compound; space group; case; functional; computed lowest direct bandgap [eV]
MgZnS2; Pna21; +1% biaxial strain in the (001) plane, other dimensions held; mBEEF; 3.729
InBPSb; R3m; -1% strain applied along the [0001] axis; B1WC; 1.386
InGaPAs; R3m; -; r²SCAN; 0.427
K4SeSO6; P3m1; -3% biaxial strain in the (0001) plane; HSE; 5.904
InAl5As3Sb3; P3m1; -0.5% (11-20) biaxial strain; sX-LDA; 0.655
Sc3InAl2N6; P-3m1; in the Sc3GaAl2N6 lattice; HSE; 3.274
HfSeH2; R3m; -1.5% (0001) biaxial strain; GW (G₀W₀@HSE06); 1.651
Ca4BiTe2Br; I4/mmm; at 1.5 GPa; HSE; 1.676
Rb2LiSbCl6; Fm-3m; -; GW (G₀W₀@r²SCAN); 5.311
Be3Zn2Se2Te3; R3m; -; PBE0; 2.710
PbCd3Se3Te; Pmm2; -1.5% (010) biaxial strain; HSE; 2.248
double perovskite strontium aluminum tantalate; Fm-3m; -; AM05; 3.603